Within r²SCAN, an O atom (bonded to 1 Ga and 3 Zn; 2.74 Å from the defect) at an O vacancy holding one H (charge +1; as H on metal; the missing O was bonded to 1 In, 1 Ga and 1 Zn; nearest metals Ga at 1.7 Å, Zn at 2.1 Å, In at 2.3 Å, Zn at 2.8 Å and Zn at 3.0 Å) in InGaZnO4 in the amorphous phase (remark: not checked against measurements; a learned potential made the glass; without the cell's charged background, about 0.2 eV higher per unit of positive charge; with the core hole its sign may differ) is found to have an initial-state O 1s binding energy relative to the average for oxygen in the defect-free film of 0.39 eV and an initial-state ΔBE(O 1s) vs. the same atom without the defect of 0.22 eV.